HSE06 on r2SCAN geometries run on amorphous In-Ga oxide (In:Ga = 2:1), O atom (bonded to 4 In; 2.36 Å from the defect) at interstitial H (charge -1; as a hydroxyl; nearest metals In at 2.4 Å, In at 2.5 Å, In at 2.5 Å, In at 2.9 Å and Ga at 3.2 Å) (remark: such values missed their lab check; a learned potential made the glass; it may ionize in a larger cell; metals trap two of the electrons, and in HSE06 such forms are almost never as stable as charge +1; includes a lasting rearrangement of the glass; the sign means little, as η is near 1) finished: nuclear quadrupole coupling constant C_Q of ¹⁷O = -2.71 MHz
HSE06 on r2SCAN geometries run on amorphous InGaZnO₄ quenched at 3 K/ps, O atom (bonded to 2 Ga and 1 Zn; 3.07 Å from the defect) at an O vacancy (charge 0; the missing O was bonded to 1 In, 1 Ga and 1 Zn; nearest metals Zn at 1.5 Å, In at 1.6 Å, Ga at 2.6 Å, Ga at 3.3 Å and In at 3.7 Å) (remark: such values missed their lab check; a learned potential made the glass) finished: nuclear quadrupole coupling constant C_Q of ¹⁷O = -5.19 MHz
r²SCAN run on amorphous ternary oxide containing gallium and zinc in a mole ratio of 1 to 1, O atom (bonded to 1 Ga and 3 Zn; 3.50 Å from the defect) at interstitial H (charge +1; as a hydroxyl; nearest metals Ga at 2.4 Å, Zn at 2.6 Å, Ga at 2.7 Å, Zn at 2.9 Å and Ga at 3.1 Å) (remark: such values missed their lab check; a learned potential made the glass; the sign means little, as η is near 1) finished: nuclear quadrupole coupling constant C_Q of ¹⁷O = 2.81 MHz, quadrupolar asymmetry = 0.97
r²SCAN run on amorphous In-Ga-Zn oxide (In:Ga:Zn = 1:3:6), O atom (bonded to 1 In and 2 Ga; to 1 In, 2 Ga and 1 Zn without the defect; 3.69 Å from the defect) at interstitial H (charge +1; as a hydroxyl; nearest metals Zn at 2.3 Å, Zn at 2.4 Å, Zn at 2.5 Å, Zn at 2.6 Å and In at 2.8 Å) (remark: such values missed their lab check; a learned potential made the glass; includes a lasting rearrangement of the glass) finished: nuclear quadrupole coupling constant C_Q of ¹⁷O = 4.35 MHz, quadrupolar asymmetry = 0.85
r²SCAN run on amorphous ternary oxide containing indium and gallium in a mole ratio of 1 to 1, O atom (bonded to 1 In and 2 Ga; 3.32 Å from the defect) at interstitial H (charge -1; as a hydroxyl; nearest metals In at 2.4 Å, Ga at 2.4 Å, Ga at 2.5 Å, Ga at 2.8 Å and Ga at 3.1 Å) (remark: such values missed their lab check; a learned potential made the glass; it may ionize in a larger cell; metals trap two of the electrons, and in HSE06 such forms are almost never as stable as charge +1) finished: nuclear quadrupole coupling constant C_Q of ¹⁷O = 5.68 MHz, quadrupolar asymmetry = 0.69
LAK on r2SCAN geometries run on amorphous multicomponent oxide with In, Ga and Zn cations in a mole ratio of 1:2:1, O atom (bonded to 1 In, 1 Ga and 1 Zn; 3.87 Å from the defect) at an O vacancy with one H 2.4 Å away (charge -1; as H on metal; the missing O was bonded to 3 Ga; the metals nearest to the vacant site are Ga at 1.4 Å, Zn at 2.0 Å, Ga at 2.3 Å, Zn at 3.0 Å and Ga at 3.2 Å) (remark: such values missed their lab check; a learned potential made the glass; metals trap two of the electrons, and in HSE06 such forms are almost never as stable as charge +1) finished: nuclear quadrupole coupling constant C_Q of ¹⁷O = 5.65 MHz
LAK on r2SCAN geometries run on amorphous In-Zn oxide (In:Zn = 5:1), O atom (bonded to 4 In and 1 Zn at 2.05 to 2.37 Å), defect-free, quenched sample 4 (remark: such values missed their lab check; a learned potential made the glass; the sign means little, as η is near 1) finished: nuclear quadrupole coupling constant C_Q of ¹⁷O = -1.71 MHz
LAK on r2SCAN geometries run on amorphous multicomponent oxide with In, Ga and Zn cations in a mole ratio of 3:2:1, O atom (bonded to 3 In and 1 Ga; 2.40 Å from the defect) at an O vacancy (charge 0; the missing O was bonded to 2 In, 1 Ga and 1 Zn; nearest metals Ga at 1.5 Å, In at 2.1 Å, In at 2.6 Å, Zn at 2.9 Å and Zn at 3.0 Å) (remark: such values missed their lab check; a learned potential made the glass) finished: nuclear quadrupole coupling constant C_Q of ¹⁷O = -2.13 MHz
LAK on r2SCAN geometries run on amorphous multicomponent oxide with In, Ga and Zn cations in a mole ratio of 4:1:1, O atom (neighbours Ga at 1.91 Å (which has 3 O), In at 2.20 Å (6 O), In at 2.22 Å (5 O), In at 2.31 Å (6 O); 2.61 Å from the defect) at an O vacancy with one H 3.5 Å away (charge -1; as H on metal; the missing O was bonded to 2 In and 1 Ga; the metals nearest to the vacant site are In at 1.7 Å, In at 1.8 Å, In at 2.1 Å, In at 3.0 Å and In at 3.6 Å) (remark: such values missed their lab check; a learned potential made the glass; it may ionize in a larger cell; metals trap two of the electrons, and in HSE06 such forms are almost never as stable as charge +1) finished: nuclear quadrupole coupling constant C_Q of ¹⁷O = -0.90 MHz, quadrupolar asymmetry = 0.63
HSE06 on r2SCAN geometries run on amorphous Ga-Zn oxide (Ga:Zn = 1:5), O atom (bonded to 1 Ga and 2 Zn; 3.23 Å from the defect) at interstitial H (charge -1; as H on metal; nearest metals Zn at 1.7 Å, Zn at 1.7 Å, Zn at 2.2 Å, Zn at 2.8 Å and Zn at 3.4 Å) (remark: such values missed their lab check; a learned potential made the glass; usually not the lowest form at this charge; the sign means little, as η is near 1) finished: nuclear quadrupole coupling constant C_Q of ¹⁷O = -4.00 MHz
r²SCAN run on amorphous ternary oxide containing gallium and zinc in a mole ratio of 2 to 1, O atom (bonded to 1 Ga and 2 Zn; 3.91 Å from the defect) at interstitial H (charge +1; as a hydroxyl; nearest metals Ga at 2.3 Å, Ga at 2.6 Å, Ga at 2.7 Å, Ga at 3.1 Å and Ga at 3.3 Å) (remark: such values missed their lab check; a learned potential made the glass; includes a lasting rearrangement of the glass) finished: nuclear quadrupole coupling constant C_Q of ¹⁷O = 3.78 MHz, quadrupolar asymmetry = 0.51
LAK on r2SCAN geometries run on amorphous multicomponent oxide with In, Ga and Zn cations in a mole ratio of 1:4:1, O atom (bonded to 2 In and 1 Ga; 2.97 Å from the defect) at interstitial H (charge -1; as H on metal; nearest metals Zn at 1.7 Å, Zn at 1.7 Å, Ga at 2.6 Å, Ga at 3.1 Å and In at 3.3 Å) (remark: such values missed their lab check; a learned potential made the glass; usually not the lowest form at this charge; the sign means little, as η is near 1) finished: nuclear quadrupole coupling constant C_Q of ¹⁷O = -5.23 MHz